Computed values

Q: What does r2SCAN give for a neutral vacant O site (VO) in calcium lanthanum ruthenium oxide (Ca2LaRuO6) (Pc, monoclinic) (oxygen chemical potential at its upper limit)?
A: The defect formation energy is 4.4 eV.

Task: estimate the r2SCAN result for La2SbO (P4/nmm) (element: H).
Answer: mean binding energy of H in the voids 0.31 eV, swelling on filling with H -0.9 %, H atoms taken up per formula unit 0.5 and energy above rivals once filled with H 100 meV per atom

Task: estimate the r2SCAN+rVV10 result for Bi3O2Te3 (I4/mmm, tetragonal).
Answer: density 8.19 g/cm³, energy above competing phases 103 meV/atom and cohesive energy 3.22 eV/atom

Task: estimate the the study of a defect (r2SCAN, against HSE06's band edges) result for a Na interstitial defect (Na(i)) in stannite-type Cu2ZnSnS4.
Answer: defect's formation energy in mid-gap, under the growth that favours it 1.91 eV and interstitial's formation energy in mid-gap, from its element 0.13 eV

Task: estimate the r2SCAN result for the (0 1 1) face of SrPdCu intermetallic (Imma, orthorhombic) (slab: large).
Answer: adsorption energy of S by r2SCAN -2.668 eV

Task: estimate the RPBE result for the (110) surface of CaV3O6 (Immm).
Answer: adsorption energy of H by RPBE -0.54 eV

Q: What does r2SCAN give for copper cadmium gallium telluride (CuCd2GaTe4) (I-4, tetragonal)?
A: The electronic permittivity by r2SCAN is 9.50.

Task: estimate the r2SCAN+rVV10 result for bismuth arsenide (BiAs) (R3m, rhombohedral).
Answer: volume 28 Å³/atom